- diamond cubic Si [Fd-3m], Ga on Si's site next to interstitial Co, charge 0, spin 1, about C3v symmetry, nucleus: Si with 4 Si at 2.35 to 2.36 Å, 4.55 Å from the atom with the most spin, mean of 3 alike: DD-PBE0 on HSE06 geometries (remark: the isotropic part lacks core polarization) ²⁹Si Fermi contact term -3.73 MHz, A_dip(²⁹Si) (A∥ = A_iso + 2A_dip) -0.63 MHz
- the reaction Ir(acac)(CO)2* → Ir(CO)2* + acac* on Ir(100), acac: acetylacetonate: optB88-vdW//rev-vdW-DF2 (remark: this method puts whole depositions too far uphill) reaction energy for separately adsorbed reactants and products -0.54 eV
- RuO2/o-Hf0.5Zr0.5O2/RuO2 stack in short circuit ((001)-oriented Pca2_1 film, O-terminated (100) electrodes), 8 cation planes thick, ordered alloy, rutile RuO2 strained to fit the film, abrupt single-domain model, polarization counted from cubic fluorite, with 1 O removed for each outermost cation at its top interface, polarized toward the top interface, at the interface that the polarization points away from: r²SCAN+rVV10 (remark: not checked against measurements; an electrode reconstructed; the film reconstructed here) vertical distance between the outermost film cations and the electrode's surface plane 1.71 Å, buckling of the first electrode layer 0.43 Å, Bader charge per unit area of the electrode half nearer the interface -0.83 e/nm², average atoms-in-molecules (AIM) charge q(O) of the film's outermost oxygen -1.04 e, maximum height of the film's O atoms above its outermost cation plane 1.53 Å
- non-crystalline In-Ga oxide of metal composition In:Ga = 2:1, O atom (bonded to 2 In and 1 Ga; to 3 In and 1 Ga without the defect; 3.93 Å from the defect) at an O vacancy holding one H (charge -1; as H on metal; the missing O was bonded to 2 In and 2 Ga; nearest metals In at 1.9 Å, Ga at 1.9 Å, Ga at 2.1 Å, In at 2.6 Å and Ga at 3.5 Å): r2SCAN (remark: such values missed their lab check; a learned potential made the glass; metals trap two of the electrons, and in HSE06 such forms are almost never as stable as charge +1) oxygen-17 quadrupolar coupling C_Q 3.06 MHz, quadrupole asymmetry parameter η 0.55